{"formula": "RbLuAs2S7", "sg": "C2", "xc": "r2SCAN+rVV10", "magnitude of the Lu quadrupole coupling constant [MHz]": 439, "Lu NQR frequency ν_NQR (highest line) [MHz]": 93.3, "As-site V_zz [×10²¹ V/m²]": 8.12, "As-site field-gradient asymmetry parameter": 0.09, "magnitude of the As quadrupole coupling constant [MHz]": 61.1, "As NQR frequency ν_NQR (highest line) [MHz]": 30.6}